Crystal; Symmetry; Case; Theory; Remark; Result
RuAl5; I4/mcm; Pt_Ru center, 1 out of 8; PET-MAD-S 1.6 (machine-learned potential); -; ΔE_sub -0.96 eV
Sr2MgAg4Ga3; P-4m2; neutral Mg_Ag center (site 1 of 3), 30 atoms per supercell; r2SCAN-L; -; density of electronic states g(E) within roughly 0.4 eV on either side of the Fermi level 0.517 states/eV per atom
Y2Rh3PdIn2; P3m1; neutral Pd_i center, 32-atom cell, chemical potentials of the pure elements; r2SCAN meta-GGA; -; formation energy E_f -0.75 eV
TiTa2W5; I4/mmm; -; DFT (PBEsol); -; density of electronic states g(E) within roughly 0.4 eV on either side of the Fermi level 0.815 states/eV per atom
Mg4Ag5Bi; P4/mmm; -; DFT (PBEsol); doubtful; density of electronic states g(E) within roughly 0.4 eV on either side of the Fermi level 0.273 states/eV per atom
MgAg3Ga3; R-3; -; DFT (PBEsol); -; "elastic stiffness c33 202.4 GPa; elastic stiffness c44 18.81 GPa; Poisson's ratio (Voigt–Reuss–Hill average) 0.324; longitudinal wave velocity of the polycrystalline aggregate 3.872 km/s; transverse wave speed c_T in a polycrystalline solid 1.978 km/s; θ_D from elastic constants 248.2 K"
AlB5N6; P3m1; Si_B center (site 3 of 5), doped with 20% silicon; TPSS; doubtful; "cell spin magnetic moment 0.090 μB; maximum local spin moment 0.013 μB"
La6SbBi5; C2/m; -; HSE12s; -; calculated E_g 0.00 eV
fcc Ir; -; Ag_Ir center, doped with 1.85% silver; MS-B86bl; -; density of electronic states g(E) within roughly 0.4 eV on either side of the Fermi level 0.878 states/eV per atom
Sn3Ge8Si; Pmm2; In_Ge center (site 5 of 8), 1 out of 16; r2SCAN meta-GGA; -; "a-axis length 4.138 Å; length of lattice vector b 4.186 Å; unit-cell parameter c 17.95 Å; average distance from the impurity site to the 4 nearest atoms 2.615 Å; relative change in mean atomic volume 1.694 %"
Cs4SrSn3Se9; R3; neutral O_i center, 34-atom cell, chemical potentials of the pure elements; HSE06 hybrid DFT; doubtful: it includes the strain energy of another functional's geometry; formation energy E_f -0.31 eV
Mg3HgSe4; Pmn21; Au_Hg center, 1 out of 4; HSE06 hybrid DFT; -; "calculated widest DOS gap near the Fermi level E_F 1.504 eV; calculated HOMO-LUMO gap 0.699 eV; cell spin magnetic moment 1 μB; maximum local spin moment 0.280 μB"
Ta2AgF12; P-1; sheet, thickness 1 layer; DFT-LDA; -; electron work function 8.67 eV
MnCo4(110); I4/m; d_slab = 11.6 Å; r2SCAN+rVV10; -; net magnetic moment μ 2.20 μ_B/atom
Mg5Y(101); P4/mmm; d_slab = 13.3 Å; r2SCAN+D3(BJ); -; calculated E_g 0.00 eV
W4Mo4Cr(010); Fmmm; d_slab = 14.0 Å; vdW-DF-C09; -; calculated E_g 0.00 eV